Computed values

formula; symmetry; case; theory; remark; result
ScAl; Pm-3m; Cl trapped at a vacancy of Sc, Cl next to 1 Al and 4 Sc, one Al atom moved from its own site to a site of Sc; r²SCAN; -; "d_min(Cl-Al) 2.43 angstrom; d_min(Cl-Sc) 2.48 angstrom; distance from Cl to the nearest ideal Al lattice site (vacant) 1.21 angstrom"
(Lu, Nb):ZrO2, antipolar orthorhombic Pbca, Lu/(all cations) = 12.5%, Nb/(all cations) = 12.5%; -; 0 GPa, Zr24Lu4Nb4O64 quasirandom supercell, single configuration; r2SCAN+rVV10; not checked against measurements; energy relative to the polar orthorhombic Pca2_1 phase -12.9 meV per formula unit
fluorine incorporated in place of oxygen in an amorphous oxide of In, Ga and Zn in the atomic ratio 3:1:1; -; in place of an O atom that had two Ga neighbors at 1.85 and 1.95 Å and one In neighbor at 2.16 Å; HISS; "a learned potential made the glass; not checked against measurements; one site in one model"; (+/−) defect level below the bottom of the conduction band -1.36 eV
hydroxylated tetragonal SrTiO3(001), SrO-ended, with 3.3 OH that bridge two Sr and 3.3 lattice OH per nm²; -; "surface Sr atom (bonded to 8 O; 1.6 Å below the surface's top heavy atom; one of 8 alike)"; PBEsol ΔSCF on r2SCAN+rVV10 geometries; "its lab check passed, but had no case like this; the real surface's full reconstruction is left out; the surface is metastable, as it has a lower form; its calibration, in a metal, may not carry over"; Sr 3d5/2 CEBE (vs. vacuum, calibrated to one measured line) 136.68 eV
V_O–N complex near the a-Al2O3/a-InGaZnO4 interface; -; 0.7 angstroms inside the InGaZnO4 (amorphous) from interface 2; HSE06; "one site in one model; a lower structure may be missing; not checked against measurements"; "N binding energy with EF at midgap of a-InGaZnO4 (free-atom reference, positive = bound) 2.28 eV; nitrogen binding energy (positive when bound, relative to the free atom) for EF at the bottom of the conduction band of amorphous InGaZnO4 4.43 eV"
clean (001)-oriented C54 TiSi2 surface; -; "surface Ti atom (bonded to 8 Si, and to F of the adsorbate; 0.1 Å above the adsorbate-free surface's top heavy atom; one of 4 alike) beside reacted MoF6 (split into F4Mo (on Si and Ti) and 2 × F (on Ti)), 0.64 nm⁻² coverage"; r2SCAN on r2SCAN+rVV10 geometries; "the thin slab distorts; the surface is metastable, as it has a lower form; other products may be lower"; "net Bader charge of the titanium atom in the ground state 1.42 e; Bader charge on core-ionised Ti, counting the hole's positive charge 1.02 e"
HfO2:Er (Pca2₁, 6.25% cation-site substitution, 1.56% of O sites vacant for charge balance); -; (001)-oriented film, ε = -2% (biaxial), one Hf30Er2O63 special quasirandom structure, monodomain, x1 along the long cell axis, x3 along P referenced to fluorite; r²SCAN; not checked against measurements; "elastic stiffness C44 94 GPa; elastic stiffness C55 93 GPa; elastic stiffness C66 139 GPa"
the reaction Si2H6* → SiH3SiH2* + H* on Si-terminated CoSi2(111) precovered with 3.6 CO per nm²; -; 1.12 nm² cell; r2SCAN+rVV10//rev-vdW-DF2; "the same calculation in rev-vdW-DF2 missed its lab check on clean surfaces' barriers; the clean surface's value is doubtful; it binds differently on the clean surface"; ETS(covered) − ETS(clean), both relative to the gas phase 0.83 eV
amorphous multicomponent oxide with In, Ga and Zn cations in a mole ratio of 5:1:3; -; "O atom (bonded to 2 In and 1 Ga; 3.35 Å from the defect) at interstitial H (charge -1; as a hydroxyl; nearest metals Zn at 2.4 Å, Ga at 2.5 Å, In at 2.6 Å, In at 2.7 Å and In at 2.8 Å)"; r²SCAN; "such values missed their lab check; a learned potential made the glass; metals trap two of the electrons, and in HSE06 such forms are almost never as stable as charge +1"; "C_Q(¹⁷O) 4.95 MHz; ηQ 0.32"
decomposition of surface-bound CH2NCH2 to surface-bound CH2NCH and hydrogen adatom on Ir(111); -; -; optB88-vdW//rev-vdW-DF2; the same calculation in rev-vdW-DF2 missed its lab check; activation barrier relative to the adsorbed reactant 0.52 eV
an isolated pair of neutral Ar and As atoms; -; lowest electronic state found; scalar-relativistic r2SCAN; -; "HOMO eigenvalue at an interatomic distance of 1.8 Å -3.85 eV; HOMO eigenvalue at an interatomic distance of 2 Å -4.01 eV; HOMO eigenvalue at an interatomic distance of 2.2 Å -4.16 eV; HOMO eigenvalue at an interatomic distance of 2.4 Å -4.52 eV; HOMO eigenvalue at an interatomic distance of 2.6 Å -5.12 eV; HOMO eigenvalue at an interatomic distance of 2.8 Å -5.55 eV"
Co_6 cluster on the clean GaN(10-10) surface; -; unreacted adsorbed state; HSE06+D3(BJ)//r2SCAN+rVV10; "the same calculation in r2SCAN+rVV10 missed its lab check; the program warned about an electronic state; the flat form isn't level"; energy of the heaped or upright form less the flat-lying form -0.22 eV
MgCl2(10-14); -; reaction Mg(OiPr)2* → Mg vacancy + Mg(OiPr)2(g) at a top Mg atom (originally bonded to 5 Cl), 1.56 nm^2 surface supercell; ωB97M-V//r2SCAN+rVV10; not checked against measurements; energy change on desorption of the etch product 4.55 eV
HfZrO4; Cmmm; Er_Hf defect; DD-RSH-CAM; "a lower state may be missing; the carriers may be the host's own; a charge may not be stable; a further charge may be stable; this method missed its lab check"; maximum stable charge state 1 e
In_4 on one layer of hexagonal BN (h-BN); -; unreacted adsorbed state; rev-vdW-DF2; the same calculation in r2SCAN+rVV10 missed its lab check; energy of the heaped or upright form less the flat-lying form 0.43 eV
isolated Cl adatom on single-layer MoS2; -; -; rev-vdW-DF2; not checked against measurements; adatom adsorption energy E_ads (gas-phase atom as zero, negative if bound) -0.978 eV